First-principles data

Task: estimate the optB86b-vdW result for hexagonal GaPdU (space group P$\bar{6}$2m, No. 189).
Answer: calculated bandgap energy 0.00 eV